{"compound": "BaSrSi", "space_group": "F-43m", "method": "DFT-LDA", "polycrystalline longitudinal sound velocity [km/s]": 3.440, "transverse acoustic velocity v_T in polycrystalline form [km/s]": 1.856, "Debye temperature from elastic constants [K]": 185.1}
{"compound": "NbOsSb", "space_group": "F-43m", "method": "PET-OMat-S (machine-learned potential)", "polycrystalline longitudinal sound velocity [km/s]": 4.866, "transverse acoustic velocity v_T in polycrystalline form [km/s]": 2.450, "Debye temperature from elastic constants [K]": 300.4}
{"compound": "BaSrZn4", "space_group": "Imm2", "method": "DFT (PBEsol)", "polycrystalline longitudinal sound velocity [km/s]": 3.083, "transverse acoustic velocity v_T in polycrystalline form [km/s]": 1.498, "Debye temperature from elastic constants [K]": 174.7}
{"compound": "MgZrRhZn", "space_group": "F-43m", "method": "PET-OMat-S (machine-learned potential)", "polycrystalline longitudinal sound velocity [km/s]": 4.803, "transverse acoustic velocity v_T in polycrystalline form [km/s]": 2.278, "Debye temperature from elastic constants [K]": 295.9}
{"compound": "lanthanum lutetium oxide", "space_group": "Pmn21", "method": "DFT (PBEsol)", "polycrystalline longitudinal sound velocity [km/s]": 4.725, "transverse acoustic velocity v_T in polycrystalline form [km/s]": 2.288, "Debye temperature from elastic constants [K]": 320.4}
{"compound": "InGaAl4N2As4", "space_group": "Cm", "method": "PET-OMat-S (machine-learned potential)", "polycrystalline longitudinal sound velocity [km/s]": 5.368, "transverse acoustic velocity v_T in polycrystalline form [km/s]": 2.905, "Debye temperature from elastic constants [K]": 355.7}
{"compound": "LiYAuTl", "space_group": "F-43m", "method": "DFT (PBEsol)", "polycrystalline longitudinal sound velocity [km/s]": 3.540, "transverse acoustic velocity v_T in polycrystalline form [km/s]": 1.923, "Debye temperature from elastic constants [K]": 236.4}
{"compound": "Y6ZnAg", "space_group": "I4/mmm", "method": "DFT (PBEsol)", "polycrystalline longitudinal sound velocity [km/s]": 4.010, "transverse acoustic velocity v_T in polycrystalline form [km/s]": 2.264, "Debye temperature from elastic constants [K]": 250.2}
{"compound": "BaCa3Pd", "space_group": "Pm-3m", "method": "DFT (r2SCAN)", "polycrystalline longitudinal sound velocity [km/s]": 3.536, "transverse acoustic velocity v_T in polycrystalline form [km/s]": 1.903, "Debye temperature from elastic constants [K]": 186.5}
{"compound": "SrCaAl4O8", "space_group": "F-43m", "method": "MACE-MPA-0 (machine-learned potential)", "polycrystalline longitudinal sound velocity [km/s]": 7.696, "transverse acoustic velocity v_T in polycrystalline form [km/s]": 3.558, "Debye temperature from elastic constants [K]": 528.0}
{"compound": "Ti6PdCd", "space_group": "Pm-3", "method": "PET-MAD-S 1.6 (machine-learned potential)", "polycrystalline longitudinal sound velocity [km/s]": 5.498, "transverse acoustic velocity v_T in polycrystalline form [km/s]": 3.010, "Debye temperature from elastic constants [K]": 390.4}
{"compound": "Ba2IrZnO6", "space_group": "Fm-3m", "method": "MACE-MPA-0 (machine-learned potential)", "remark": "not the ground state", "polycrystalline longitudinal sound velocity [km/s]": 4.780, "transverse acoustic velocity v_T in polycrystalline form [km/s]": 2.390, "Debye temperature from elastic constants [K]": 331.9}
{"compound": "Mg2CdZnTe2Se2", "space_group": "Pmm2", "method": "DFT (PBEsol)", "polycrystalline longitudinal sound velocity [km/s]": 3.783, "transverse acoustic velocity v_T in polycrystalline form [km/s]": 1.839, "Debye temperature from elastic constants [K]": 200.9}
{"compound": "VNiSi", "space_group": "C2/m", "method": "DFT (PBEsol)", "polycrystalline longitudinal sound velocity [km/s]": 6.761, "transverse acoustic velocity v_T in polycrystalline form [km/s]": 3.179, "Debye temperature from elastic constants [K]": 465.2}
{"compound": "ScZrRuCu", "space_group": "F-43m", "method": "MACE-MPA-0 (machine-learned potential)", "polycrystalline longitudinal sound velocity [km/s]": 5.155, "transverse acoustic velocity v_T in polycrystalline form [km/s]": 2.473, "Debye temperature from elastic constants [K]": 320.5}
{"compound": "MnMo2Al3", "space_group": "Cmmm", "method": "DFT (PBEsol)", "remark": "not the ground state", "polycrystalline longitudinal sound velocity [km/s]": 6.397, "transverse acoustic velocity v_T in polycrystalline form [km/s]": 3.348, "Debye temperature from elastic constants [K]": 460.3}